Calculated properties

r2SCAN run on Na2LiAg3C6 in R32, ε = +2.25% along [11-20], all other strain components zero (remark: without LO-TO splitting) finished: ω_max(Γ) = 2010 1/cm
r2SCAN run on VCrNi8 in P4/m, -2.4% biaxial strain in the (001) plane (remark: without LO-TO splitting) finished: ω_max(Γ) = 294 1/cm